In5GaAs2Sb4 [C2], (100) facet, 20.1 Å thick film by HISS (remark: doubtful: it includes the strain energy of another functional's geometry) -> surface energy per unit area 0.49 J m⁻²
TiVCoAl [F-43m], (110) facet, 8.4 Å thick film by DFT-LDA (remark: doubtful: it includes the strain energy of another functional's geometry) -> surface energy per unit area 2.50 J m⁻²